First-principles data

At the r²SCAN ΔSCF on r²SCAN+rVV10 geometries level, a surface Ta atom (bonded to 5 N, and to C of the adsorbate; 0.6 Å below the adsorbate-free surface's top heavy atom) beside intact adsorbed pyridine on clean, distorted cubic TaN(100) surface (θ = 0.65 nm⁻²) (remark: its lab check passed, but had no case like this; the thin slab distorts; the surface is metastable, as it has a lower form; the slab is probably too thin, so it may be 0.4 eV off) shows an EB(Ta 4f7/2) − EB(substrate Ta 4f7/2) of -0.13 eV, an initial-state Ta 4f7/2 chemical shift referenced to the substrate signal of -0.19 eV and a final-state term of ΔEB(Ta 4f7/2) relative to the substrate peak of 0.06 eV.